DFT results

* gallium monoarsenide (GaAs), Ta atom occupying a Ga lattice site, neutral, 2 unpaired electrons, 1e20 defects/cm³: PBEsol (partly with r2SCAN force constants) + T-matrix and Boltzmann transport (remark: the same calculation in r2SCAN missed its lab check; leaves out scattering by the defect's spin or reorientation; from a small supercell, whose images affect the defect strongly) reduction of the lattice thermal conductivity at 300 K 41 %, added thermal resistivity at 300 K 19 m K/kW
* HfZrO4 (Pc), interstitial H, an ordered alloy, in the lowest form on its migration path: DFT (PBEsol) (remark: a rival form or path lies close; not checked against measurements) lowest principal value of the elastic dipole (positive if it expands the crystal) (charge -1, Fermi level at the valence band top) -1.8 eV, middle principal value of the elastic dipole (positive if it expands the crystal) (charge -1, Fermi level at the valence band top) 5.7 eV, highest principal value of the elastic dipole (positive if it expands the crystal) (charge -1, Fermi level at the valence band top) 8.9 eV
* monoclinic hafnium(IV) oxide, Si atom occupying a Hf lattice site, net spin 1 μB at charge -1 and 0 μB at charge -2: r2SCAN meta-GGA (remark: the host also self-traps holes; from an extrapolated curve; such barriers missed their lab check, and real ones can be far lower) classical capture barrier from the configuration-coordinate curves (hole capture at charge -2) 2.23 eV
* gallium monophosphide (GaP), Ga vacancy neighboring interstitial H, in its lowest form at each charge: r2SCAN meta-GGA (remark: not checked against measurements) transition level above valence band (-1/-2) 0.59 eV, pressure coefficient of the transition level's height above the valence band (-1/-2) -9 meV/GPa, pressure coefficient of the transition level's depth below the conduction band (-1/-2) -10 meV/GPa
* amorphous Ga2O3 (a-Ga2O3), O atom (bonded to 3 Ga; 2.53 Å from the defect) at an O vacancy holding one H (charge +1; as H on metal; the missing O was bonded to 3 Ga; nearest metals Ga at 1.8 Å, Ga at 1.9 Å, Ga at 2.4 Å, Ga at 3.3 Å and Ga at 3.6 Å): HSE06 on r2SCAN geometries (remark: such values missed their lab check; a learned potential made the glass) quadrupole coupling C_Q of ¹⁷O 6.68 MHz
* low-density non-crystalline InGaZnO4 (mass density 5.24 g/cm³), O atom (bonded to 1 In, 1 Ga and 2 Zn; 3.42 Å from the defect) at an O vacancy holding one H (charge -1; as H on metal; the missing O was bonded to 1 Ga and 2 Zn; nearest metals Zn at 1.6 Å, Ga at 1.7 Å, Zn at 2.1 Å, Zn at 2.8 Å and Zn at 3.7 Å): LAK on r2SCAN geometries (remark: such values missed their lab check; a learned potential made the glass; it may ionize in a larger cell; metals trap two of the electrons, and in HSE06 such forms are almost never as stable as charge +1) quadrupole coupling C_Q of ¹⁷O 0.74 MHz
* the reaction Rh(Cp)* → Rh(cyclo[CCHCHCHCH])* + H* on Al/Rh-terminated RhAl(110): RPBE//rev-vdW-DF2 (remark: this method puts whole depositions too far uphill) reaction energy (each species adsorbed separately) 1.01 eV
* amorphous Si3N4 with 4.3 NH2 and 4.3 NH per nm², reaction RuO4 → RuO4* (in which the surface's Si-N bond parts) at a full inhibitor layer of methanesulfonic acid (bound by MeSO3H + NH2* → CH3SO3* + NH3; 3.4 per nm²), 1.16 nm² cell, gas at 10 Pa: transition-state theory on optB88-vdW//r2SCAN+rVV10 (remark: not checked against measurements; a structure isn't fully relaxed; from a constrained structure, not a true saddle; its edge-sharing tetrahedra may be unusually reactive; its electronic state is in doubt; one patch of a glass that a learned potential made; other bonds change too; the final products' energy is unknown; the slab has a lower form; with estimated vibrations) log10 of the net rate per site in s⁻¹, ignoring competing reactions (150 °C) -61.2, log10 of the net rate per site in s⁻¹, ignoring competing reactions (250 °C) -49.3, log10 of the net rate per site in s⁻¹, ignoring competing reactions (350 °C) -41.3
* SiMe3Cl adsorbed on fluorinated bixbyite In2O3(111), with 3.4 bridging F per nm², coverage 0.56 per nm², reacted: split into SiC3H9F (with F from the surface, unbound) and Cl (on In), 1 Si-Cl bond opened: r2SCAN+rVV10 (remark: not checked against measurements; other products may be lower) reactive adsorption energy from the gas (negative if exothermic) -1.99 eV
* amorphous SiO2 with 4.1 OH per nm², reaction O-H* + Mo(C6H6)2 → O-Mo(C6H6)(C6H6·H)* at a full inhibitor layer of bis(dimethylamino)dimethylsilane (bound by SiMe2(NMe2)2 + H* → SiC4H12N* + C2H7N; 2.1 per nm²), less one molecule per cell,, 1.45 nm² cell: r2SCAN+rVV10 (remark: a spectator ligand has slipped on or left its metal; one patch of a glass that a learned potential made; the reference layer relaxed to a lower form; the slab has a lower form) reacting H-C distance at the transition state 1.95 Å, reacting Mo-O distance at the transition state 2.22 Å, reacting O-H distance at the transition state 1.35 Å, reacting Mo-C distance at the transition state 2.22 Å
* H interstitial near the interface of pseudomorphic Al0.25Ga0.75N with GaN(0001), 2.5 Å into the Al0.25Ga0.75N from interface 1, the Ga face, (0001), of GaN against Al0.25Ga0.75N, bonded to 1 Ga + 1 N at charge +1, bonded to 1 Al + 2 Ga at charge -1: HSE06 hybrid DFT (remark: one site in one model; its depth differs with its charge; this method missed its lab check) effective correlation energy U (charge 0) -1.66 eV
* tungsten silicide (WSi2) (I4/mmm, no. 139), Ag diffusing by the vacancy mechanism, on W's site, paired with a vacancy of W: RPBE on r2SCAN geometries (remark: the same calculation in r2SCAN missed its lab check; may not be converged with the cell's size; an upper bound) activation energy of diffusion at a fixed vacancy concentration 6.22 eV
* gas-phase reaction Al(CH3)Br2 → AlBr + CH3Br: r2SCAN-D4//PBE0-D3(BJ) (remark: not checked against measurements) reaction enthalpy at 298 K 302.5 kJ/mol
* elementary step CHC* + * → C2* + H* on θ-CuAl2(001) with Al termination: rev-vdW-DF2 (remark: the surface itself rearranges) C-H distance in the transition state (breaking bond) 1.76 Å, magnitude of the transition state's imaginary frequency (rigid slab) 630 cm-1, net Bader charge on the adsorbate in the transition state -2.39 e, zero-point correction to the forward barrier -0.13 eV
* gas-phase reaction Ir(MeCp)(cod) → Ir(cyclo[CH2CH2CHCHCH2CHCHCH])(MeCp) + H, cod: 1,5-cyclooctadiene: rev-vdW-DF2//PBE0-D3(BJ) (remark: not checked against measurements) reaction enthalpy at 298 K 371.3 kJ/mol
* gallium mononitride (GaN), interstitial Fe, charge +3, spin 5/2, about C3v symmetry, nucleus: Ga with 4 N at 1.93 to 2.05 Å, 3.99 Å from the atom with the most spin, mean of 3 alike: PBEsol on HSE06 geometries (remark: the isotropic part lacks core polarization) isotropic ⁶⁹Ga hyperfine coupling a 15.7 MHz, axial ⁶⁹Ga hyperfine coupling b (A∥ = a + 2b) 2.15 MHz